First-principles data

compound; symmetry; functional; E_coh (DMC) [eV per atom]
YBaSi₄N₇; P6₃mc, No. 186; diffusion Monte Carlo on cohesion (with LDA's fixed nodes); 6.01
Sr₂H₂ICl; P4mm, No. 99; diffusion Monte Carlo on cohesion (with LDA's fixed nodes); 3.40
Ca₂NaCl₅; Cmcm, No. 63; diffusion Monte Carlo on cohesion (with LDA's fixed nodes); 3.99
CaNaP; P6̄2m, No. 189; diffusion Monte Carlo on cohesion (with LDA's fixed nodes); 3.04
SrP₂; Pna2₁, No. 33; diffusion Monte Carlo on cohesion (with LDA's fixed nodes); 3.57
Cs2B6H6; Fm-3m; diffusion Monte Carlo on cohesion (with LDA's fixed nodes); 4.08
Li6MgI8; Fm-3m; diffusion Monte Carlo on cohesion (with LDA's fixed nodes); 2.845
Rb3AsS4; I-43m; diffusion Monte Carlo on cohesion (with LDA's fixed nodes); 3.17
CaRbAs; P4/nmm, No. 129; diffusion Monte Carlo on cohesion (with LDA's fixed nodes); 2.85
Te₂O₅; P2₁, No. 4; diffusion Monte Carlo on cohesion (with LDA's fixed nodes); 3.41
γ-Ca₂SiO₄; -; diffusion Monte Carlo on cohesion (with LDA's fixed nodes); 6.159
Ba2CaTeO6; Fm-3m; diffusion Monte Carlo on cohesion (with LDA's fixed nodes); 4.99
LiBF₄; P3₁21, No. 152; diffusion Monte Carlo on cohesion (with LDA's fixed nodes); 5.11
Be₂MgTe₃; Cmc2₁, No. 36; diffusion Monte Carlo on cohesion (with LDA's fixed nodes); 3.28
breyite (CaSiO3); P-1; diffusion Monte Carlo on cohesion (with LDA's fixed nodes); 6.29
BaSrAl4O8; Imm2; diffusion Monte Carlo on cohesion (with LDA's fixed nodes); 6.23
eitelite Na₂MgC₂O₆; -; diffusion Monte Carlo on cohesion (with LDA's fixed nodes); 5.28
MgB4; Pnma; diffusion Monte Carlo on cohesion (with LDA's fixed nodes); 5.26
ye'elimite (Ca4Al6O12(SO4)); I-43m; diffusion Monte Carlo on cohesion (with LDA's fixed nodes); 5.89
Cu₂SrGeS₄; I4̄2m, No. 121; diffusion Monte Carlo on cohesion (with LDA's fixed nodes); 3.74
PKU-5 (Al4B6O15); -; diffusion Monte Carlo on cohesion (with LDA's fixed nodes); 6.63
NaRbS; P4/nmm, No. 129; diffusion Monte Carlo on cohesion (with LDA's fixed nodes); 2.92
Al₂CS; R3̄m, No. 166; diffusion Monte Carlo on cohesion (with LDA's fixed nodes); 5.16
CaAl12Si4O27; P-3; diffusion Monte Carlo on cohesion (with LDA's fixed nodes); 6.43